DFT results

r2SCAN meta-GGA predicts that Ta2Cr2C3 (space group C2/m) has a shear modulus G of 156 GPa and an E of 379 GPa.
r2SCAN meta-GGA gives Sc2Ni3 (space group Cmce) a shear modulus G of 37 GPa and an E of 100 GPa.
r2SCAN meta-GGA predicts that RuIr4 (space group I4/m) has a shear modulus G of 246 GPa and an E of 605 GPa.
r2SCAN meta-GGA gives ordered MgSn0.5Ge0.5N2 (space group Pmn2_1) a shear modulus G of 78 GPa and an E of 198 GPa.
r2SCAN meta-GGA predicts that Ba3Ru2O9 (space group R-3m) has a shear modulus G of 51 GPa and an E of 133 GPa.
r2SCAN meta-GGA gives Hf2ZrPb (space group Cmcm) a shear modulus G of 47 GPa and an E of 123 GPa.
r2SCAN+U gives Ti2VO4 (space group Cmmm) a shear modulus G of 94 GPa and an E of 238 GPa.
r2SCAN+rVV10 gives Ta2Be3Zn (space group R-3m) a shear modulus G of 134 GPa and an E of 320 GPa.
r2SCAN+rVV10 predicts that LiSr4In3 (space group R-3m) has a shear modulus G of 19 GPa and an E of 45 GPa.
r2SCAN+rVV10 gives Sc2BiTe (space group Pbcm) a shear modulus G of 40 GPa and an E of 101 GPa.
r2SCAN+U gives Cu2NiTeO6 (space group Ibca) a shear modulus G of 64 GPa and an E of 171 GPa.
r2SCAN meta-GGA gives Ni3Ga7 (space group Im-3m) a shear modulus G of 64 GPa and an E of 163 GPa.